O2 adsorbed on Rh(111) precovered with 4.0 Cl per nm², 1.01 nm² cell; r2SCAN+rVV10//rev-vdW-DF2 (remark: the same calculation in rev-vdW-DF2 missed its lab check on clean surfaces; the slab's lower magnetic state isn't used); adsorption energy ΔE_ads (exothermic negative) -1.49 eV